HSE06 run on SrIr2SnSb (space group P4/nmm, no. 129) (remark: doubtful: it includes the strain energy of another functional's geometry) finished: formation energy per atom = -0.6 eV/atom
TM run on ZrMoO4 (space group I41/amd, no. 141) (remark: doubtful: it includes the strain energy of another functional's geometry) finished: formation energy per atom = -2.6 eV/atom
r2SCAN+SOC run on Hf6In2N (space group P-3m1) (remark: doubtful: it includes the strain energy of another functional's geometry) finished: formation energy per atom = -0.6 eV/atom
HSE06 run on Pt8In (space group I4/mmm, no. 139) finished: formation energy per atom = -0.2 eV/atom
PET-OMat-S (machine-learned potential) run on BaSr3La4N4Se4 (space group P1, no. 1) finished: formation energy per atom = -1.6 eV/atom
PET-OMAD-S (machine-learned potential) run on In6GaAs2Sb5 (space group R3m, no. 160) finished: formation energy per atom = -0.1 eV/atom
r2SCAN+rVV10 run on ZnNbF6 (space group R-3, no. 148) finished: formation energy per atom = -3.0 eV/atom
LAK run on Ba2Mg6Si3 (space group P-62m, no. 189) finished: formation energy per atom = -0.2 eV/atom
PBEsol run on Hf2In5 (space group P4/mbm, no. 127) finished: formation energy per atom = -0.2 eV/atom
MS-PBEl run on Ag2SnSe3 (space group Fdd2) (remark: doubtful: it includes the strain energy of another functional's geometry) finished: formation energy per atom = -0.2 eV/atom
LDA run on Ru6Al4SiGe (space group C2/m, no. 12) (remark: doubtful: it includes the strain energy of another functional's geometry) finished: formation energy per atom = -0.6 eV/atom
r2SCAN+D3(BJ) run on Ba2WO5 (space group Pnma, no. 62) finished: formation energy per atom = -3.0 eV/atom
TM run on Mg5In (space group Amm2, no. 38) (remark: doubtful: it includes the strain energy of another functional's geometry) finished: formation energy per atom = 0.0 eV/atom
r2SCAN-L run on Na3BrI2 (space group I4/mmm, no. 139) (remark: doubtful: it includes the strain energy of another functional's geometry) finished: formation energy per atom = -1.6 eV/atom
r2SCAN run on Fe7GaAl4 (space group P-3m1) (remark: doubtful: it includes the strain energy of another functional's geometry) finished: formation energy per atom = -0.2 eV/atom
LDA run on Mo2AsP2 (space group Cm) (remark: doubtful: it includes the strain energy of another functional's geometry) finished: formation energy per atom = -0.5 eV/atom
HSE06 run on Sr3Pt4Ge2 (space group C2/m, no. 12) (remark: doubtful: it includes the strain energy of another functional's geometry) finished: formation energy per atom = -0.9 eV/atom
MACE-MPA-0 (machine-learned potential) run on Mg4CoIr3Sn4 (space group I-42m, no. 121) finished: formation energy per atom = -0.3 eV/atom
HSE06 run on NbW4 (space group C2/m) (remark: doubtful: it includes the strain energy of another functional's geometry) finished: formation energy per atom = 0.0 eV/atom
WC run on InAlSeS (space group Cm) (remark: doubtful: it includes the strain energy of another functional's geometry) finished: formation energy per atom = -0.7 eV/atom
r2SCAN run on Pd2Te2SeS (space group P3m1, no. 156), two-dimensional crystal, 1-layer slab (remark: doubtful: it includes the strain energy of another functional's geometry) finished: formation energy per atom = -0.2 eV/atom
r2SCAN+D3(BJ) run on Hf3S5Te (space group R3) finished: formation energy per atom = -1.7 eV/atom
SOGGA run on Ba6Zn6Ge3SnSi2 (space group P-62m, no. 189) (remark: doubtful: it includes the strain energy of another functional's geometry) finished: formation energy per atom = -0.5 eV/atom
LDA run on Zr2VTe6 (space group C2/m, no. 12), two-dimensional crystal, 1-layer slab (remark: doubtful: it includes the strain energy of another functional's geometry) finished: formation energy per atom = -0.6 eV/atom
AM05 run on Na4AlGaF10 (space group C2/m, no. 12) (remark: doubtful: it includes the strain energy of another functional's geometry) finished: formation energy per atom = -3.0 eV/atom
PBEsol run on Cs6GaBAs4 (space group C2, no. 5) finished: formation energy per atom = -0.4 eV/atom
r2SCAN run on TiCoSn (space group Pnma, no. 62) finished: formation energy per atom = -0.3 eV/atom
SevenNet-l3i5+D3(BJ) (machine-learned potential) run on silicon monotelluride (SiTe) (space group Cmc21, no. 36), two-dimensional crystal, 1-layer slab (remark: doubtful) finished: formation energy per atom = 0.0 eV/atom
optB86b-vdW run on Rh5InAl4 (space group P4/mmm, no. 123) (remark: doubtful: it includes the strain energy of another functional's geometry) finished: formation energy per atom = -0.9 eV/atom
r2SCAN run on AcCuF6 (space group R-3m) finished: formation energy per atom = -3.1 eV/atom
r2SCAN run on Ti5Nb2 (space group C2/c, no. 15) finished: formation energy per atom = 0.1 eV/atom
PET-OMat-S (machine-learned potential) run on PbSnSSe (space group Cm, no. 8) finished: formation energy per atom = -0.5 eV/atom